Task: estimate the optB86b-vdW on r2SCAN geometries result for W solute in RhSi (space group Pnma) (chemical potentials bounded by the elemental phases or spontaneous vacancy formation, competing compounds not considered) (remark: the same calculation in r2SCAN missed its lab check; this route is in doubt).
Answer: Q (V_Rh mechanism, equilibrium, Rh-rich, from the most stable site) 5.62 eV and equilibrium activation energy Q for diffusion via Rh vacancies in the Si-rich limit, measured from its lowest-energy site 3.58 eV